First-principles data

We ran harmonic transition-state theory on r2SCAN+rVV10//rev-vdW-DF2 on the decomposition of surface-bound AlCl3 to surface-bound AlCl2 and chlorine adatom on Ru(0001) (remark: the same calculation in rev-vdW-DF2 missed its lab check on barriers; it probably has a faster way to split; no saddle, as the path falls straight to the products) and found that its log₁₀ of the forward rate constant k_f (s⁻¹) at 200 °C is 13.0, its log₁₀ of the forward rate constant k_f (s⁻¹) at 300 °C is 13.0, its log₁₀ of the forward rate constant k_f (s⁻¹) at 400 °C is 13.0, its log10 of the site-normalized backward rate constant in s⁻¹ at unit coverages, 300 °C is 9.7 and its base-10 logarithm of the reactive sticking coefficient at 300 °C is 0.0.
We ran harmonic transition-state theory on r2SCAN+rVV10//rev-vdW-DF2 on the reaction MoCp2* + O* → Mo(Cp)* + cyclo[CH(O)CHCHCHCH]* on Mo(321) (remark: the same calculation in rev-vdW-DF2 missed its lab check on barriers; the barrier may be far too high, as the path may not begin at the reactant's lowest pose; only an estimate, as no saddle converged) and found that its log10(k_f/s⁻¹) at 200 °C, per site at unit coverages is -18.9, its log10(k_f/s⁻¹) at 300 °C, per site at unit coverages is -13.2, its log10(k_f/s⁻¹) at 400 °C, per site at unit coverages is -9.1 and its log10 of the site-normalized backward rate constant in s⁻¹ at unit coverages, 300 °C is 1.2.